Computed values

SnSb2 [No. 164] was studied in G0W0@r2SCAN, where its hot-electron lifetime at 2 eV (G0W0) equals 8.7 fs, its inelastic mean free path (IMFP) of 2 eV electrons from G₀W₀ equals 12.1 nm, its inelastic mean free path (IMFP) of 5 eV electrons from G₀W₀ equals 3.5 nm, its hot-hole lifetime at 2 eV (G0W0) equals 8.8 fs and its inelastic mean free path (IMFP) of 2 eV holes from G₀W₀ equals 9.0 nm.
Within G0W0@r2SCAN, PbBi3 [No. 166] (start: r²SCAN) is found to have a hot-electron lifetime at 2 eV (G0W0) of 7.5 fs, an inelastic mean free path (IMFP) of 2 eV electrons from G₀W₀ of 10.3 nm, a hot-hole lifetime at 2 eV (G0W0) of 10.3 fs, an inelastic mean free path (IMFP) of 2 eV holes from G₀W₀ of 8.9 nm and an inelastic mean free path (IMFP) of 5 eV electrons from G₀W₀ of 1.7 nm.
Within G0W0@r2SCAN, rock-salt ScS [No. 225] is found to have a hot-electron lifetime at 2 eV (G0W0) of 2.3 fs, an inelastic mean free path (IMFP) of 2 eV electrons from G₀W₀ of 0.7 nm, an inelastic mean free path (IMFP) of 5 eV electrons from G₀W₀ of 0.4 nm, a hot-hole lifetime at 2 eV (G0W0) of 2.7 fs and an inelastic mean free path (IMFP) of 2 eV holes from G₀W₀ of 1.5 nm.
Within G0W0@r2SCAN, Hf2BN [Cmcm] is found to have a hot-electron lifetime at 2 eV (G0W0) of 6.8 fs, an inelastic mean free path (IMFP) of 2 eV electrons from G₀W₀ of 4.4 nm, an inelastic mean free path (IMFP) of 5 eV electrons from G₀W₀ of 0.9 nm, a hot-hole lifetime at 2 eV (G0W0) of 9.5 fs and an inelastic mean free path (IMFP) of 2 eV holes from G₀W₀ of 3.3 nm.
Within G0W0@r2SCAN, MgCu4As2 [No. 166] is found to have a hot-electron lifetime at 2 eV (G0W0) of 11.8 fs, an inelastic mean free path (IMFP) of 2 eV electrons from G₀W₀ of 7.9 nm, an inelastic mean free path (IMFP) of 5 eV electrons from G₀W₀ of 2.5 nm, a hot-hole lifetime at 2 eV (G0W0) of 9.7 fs and an inelastic mean free path (IMFP) of 2 eV holes from G₀W₀ of 3.1 nm.
Within G0W0@r2SCAN, Sn3SbAs2 [No. 139] (start: r²SCAN) is found to have a hot-electron lifetime at 2 eV (G0W0) of 11.7 fs, an inelastic mean free path (IMFP) of 2 eV electrons from G₀W₀ of 11.9 nm, a hot-hole lifetime at 2 eV (G0W0) of 8.5 fs, an inelastic mean free path (IMFP) of 2 eV holes from G₀W₀ of 9.2 nm and an inelastic mean free path (IMFP) of 5 eV electrons from G₀W₀ of 2.8 nm.
Within G0W0@r2SCAN, CdAl3Sb4 [I-42m] (start: r²SCAN) is found to have a hot-electron lifetime at 2 eV (G0W0) of 24.8 fs, an inelastic mean free path (IMFP) of 2 eV electrons from G₀W₀ of 11.4 nm, a hot-hole lifetime at 2 eV (G0W0) of 2.1 fs, an inelastic mean free path (IMFP) of 2 eV holes from G₀W₀ of 1.0 nm and an inelastic mean free path (IMFP) of 5 eV electrons from G₀W₀ of 1.4 nm.
HfTi3 [No. 194] (start: r²SCAN) was studied in G0W0@r2SCAN, where its hot-electron lifetime at 2 eV (G0W0) equals 2.5 fs, its inelastic mean free path (IMFP) of 2 eV electrons from G₀W₀ equals 0.6 nm, its hot-hole lifetime at 2 eV (G0W0) equals 3.1 fs, its inelastic mean free path (IMFP) of 2 eV holes from G₀W₀ equals 0.8 nm and its inelastic mean free path (IMFP) of 5 eV electrons from G₀W₀ equals 0.3 nm.